DFT results

Task: estimate the rev-vdW-DF2 result for Ge2SbGaTe5 (#156) (-0.75% equibiaxial strain in (0001)).
Answer: unit-cell edge length a 4.161 Å, c-axis length 16.91 Å, mass per unit volume 6.385 g/cm3, ⟨dNN⟩ 2.919 Å, shortest Sb nearest-neighbour distance 2.996 Å and longest Sb bond length in the first coordination shell 3.177 Å

Task: estimate the DFT-PBEsol result for La4Zr3O12 (#148) (-1% equibiaxial strain in (0001)).
Answer: unit-cell edge length a 5.747 Å, c-axis length 26.67 Å, mass per unit volume 6.669 g/cm3, ⟨dNN⟩ 2.129 Å, shortest Zr nearest-neighbour distance 2.038 Å and longest Zr bond length in the first coordination shell 2.151 Å

Q: What does DFT-r2SCAN give for V3W4N7 (#156)?
A: The unit-cell edge length a is 2.814 Å, the c-axis length is 19.41 Å, the mass per unit volume is 12.30 g/cm3, the ⟨dNN⟩ is 2.121 Å, the shortest V nearest-neighbour distance is 2.074 Å and the longest V bond length in the first coordination shell is 2.118 Å.

Q: What does DFT-PBE give for AgCrSSe (R3m) (at 6 GPa)?
A: The unit-cell edge length a is 3.534 Å, the c-axis length is 20.55 Å, the mass per unit volume is 6.069 g/cm3, the ⟨dNN⟩ is 2.403 Å, the shortest Se nearest-neighbour distance is 2.514 Å and the longest Se bond length in the first coordination shell is 2.735 Å.

Q: What does DFT-PBE give for Bi7As3 (#8)?
A: The unit-cell edge length a is 8.414 Å, the b-axis length is 4.334 Å, the c-axis length is 17.94 Å, the mass per unit volume is 8.607 g/cm3, the ⟨dNN⟩ is 2.873 Å and the conventional unit cell angle β is 95.41 deg.

Q: What does DFT-PBE give for Cs4BiTaCl12 (#164)?
A: The unit-cell edge length a is 7.691 Å, the c-axis length is 13.13 Å, the mass per unit volume is 3.327 g/cm3 and the ⟨dNN⟩ is 2.760 Å.

Task: estimate the PBE+D3(BJ) result for In2SbAsSeTe5 (#6).
Answer: unit-cell edge length a 7.187 Å, b-axis length 4.166 Å, c-axis length 9.883 Å, mass per unit volume 6.620 g/cm3, ⟨dNN⟩ 2.890 Å and conventional unit cell angle β 104.2 deg

Task: estimate the DFT-PBE result for cubic perovskite yttrium monoaluminate.
Answer: unit-cell edge length a 3.713 Å, mass per unit volume 5.317 g/cm3, ⟨dNN⟩ 2.010 Å, shortest O nearest-neighbour distance 1.856 Å and longest O bond length in the first coordination shell 1.856 Å
In the lab, YAlO3 (perovskite, Pnma) shows a density of 5.35 g/cm³ (from unit-cell volume).